DFT results

## Al(111) (clean surface), ordered monolayer of the phosphonic acid C8H19O3P (R-PO(OH)2 → RPO3* + H2, R = octyl), 3.63 molecules per nm², 1 per cell
rev-vdW-DF2 results
remark: this kind of calculation missed its lab check
monolayer thickness (from the uncoated surface's top atom to the molecules', not counting H): 9.9 Å

## bare RuAl(110) surface, ordered monolayer of the phosphonic acid C18H39O3P (R-PO(OH)2 → RPO3H* + ½ H2, R = octadecyl), 3.99 molecules per nm², 1 per cell
rev-vdW-DF2 results
remark: this kind of calculation missed its lab check; r2SCAN+rVV10's magnetism here may be an artefact
monolayer thickness (from the uncoated surface's top atom to the molecules', not counting H): 19.2 Å

## bare Co(0001), ordered monolayer of the thiol C11H25NS (R-SH → RS* + ½ H2, R = 11-aminoundecyl), 4.76 molecules per nm², 1 per cell
rev-vdW-DF2 results
remark: this kind of calculation missed its lab check
monolayer thickness (from the uncoated surface's top atom to the molecules', not counting H): 14.0 Å

## bare TiN(100), ordered monolayer of the amine C10H6F17N (R-NH2 → RNH2*, R = 1H,1H,2H,2H-perfluorodecyl), 2.8 molecules per nm², 1 per cell
rev-vdW-DF2 results
remark: this kind of calculation missed its lab check
monolayer thickness (from the uncoated surface's top atom to the molecules', not counting H): 12.4 Å

## bare NiAl(110) surface, ordered monolayer of the alkyne C6H10 (R-C≡CH → RCC* + ½ H2, R = butyl), 3.46 molecules per nm², 2 per cell
rev-vdW-DF2 results
remark: this kind of calculation missed its lab check
monolayer thickness (from the uncoated surface's top atom to the molecules', not counting H): 4.9 Å